Simulation summary

Calculations on ScPtAl(001) (Pnma) (3.8 Å slab) with HSE12s+SOC yield an electronic density of states near the Fermi level (within about 0.2 eV) of 0.458 states/eV per atom.

With rMS-RPBEl, we obtain for Mg4RhCu(100) (I422) (6.3 Å slab) an electronic density of states near the Fermi level (within about 0.2 eV) of 0.425 states/eV per atom.

With r2SCAN+rVV10, we obtain for Y3Co(001) (Pnma) (9.3 Å slab) an electronic density of states near the Fermi level (within about 0.2 eV) of 1.240 states/eV per atom.

Calculations on Mg3Y3IrZn2(10-10) (P-62m) (18.5 Å slab) with PBEsol yield an electronic density of states near the Fermi level (within about 0.2 eV) of 1.135 states/eV per atom.

Calculations on Hf3NbCN2(100) (I4mm) (4.5 Å slab) with r²SCAN (remark: doubtful) yield an electronic density of states near the Fermi level (within about 0.2 eV) of 0.465 states/eV per atom.

With BEEF-vdW, we obtain for the (0001) surface of Ni3AuSb8 (R-3) (3.6 Å film) (remark: doubtful) an electronic density of states near the Fermi level (within about 0.2 eV) of 0.511 states/eV per atom.

Calculations on PtNi2B(001) (Cmcm) (10.5 Å slab) with HSE06 yield an electronic density of states near the Fermi level (within about 0.2 eV) of 0.324 states/eV per atom.

With r²SCAN, we obtain for the (100) surface of Co2Ag2Cu3 (C2/m) (8.5 Å film) an electronic density of states near the Fermi level (within about 0.2 eV) of 0.404 states/eV per atom, a degree of spin polarisation around EF of -37.14 % and a maximum spin magnetic moment on a single atom of 1.978 Bohr magnetons.

With LDA, we obtain for TiNbGe (I4/mmm) an electronic density of states near the Fermi level (within about 0.2 eV) of 0.561 states/eV per atom.

With PBEsol, we obtain for ZrTaC2(010) (Pmmn) (6.8 Å slab) an electronic density of states near the Fermi level (within about 0.2 eV) of 0.287 states/eV per atom.

With PBEsol, we obtain for LaRh4In6(001) (I-42m) (14.9 Å slab) an electronic density of states near the Fermi level (within about 0.2 eV) of 0.527 states/eV per atom.

Calculations on the (010) surface of Ta3Al (Cmcm) (9.5 Å film) with HSE06 yield an electronic density of states near the Fermi level (within about 0.2 eV) of 0.615 states/eV per atom.

With r²SCAN, we obtain for VAgAl2 (P4/mmm) an electronic density of states near the Fermi level (within about 0.2 eV) of 0.356 states/eV per atom and a mean Fermi velocity ⟨vF⟩ of 4.352 10⁵ m/s.

Calculations on PtAu3(100) (I4/mmm) (10.3 Å slab) with r2SCAN+SOC (remark: doubtful) yield an electronic density of states near the Fermi level (within about 0.2 eV) of 0.330 states/eV per atom.

Calculations on Nb6CN2(10-10) (P-31m) (9.2 Å slab) with PBEsol yield an electronic density of states near the Fermi level (within about 0.2 eV) of 0.687 states/eV per atom.

Calculations on LaNiRhSn2 (P4/nmm) with r2SCAN+rVV10 yield an electronic density of states near the Fermi level (within about 0.2 eV) of 0.473 states/eV per atom.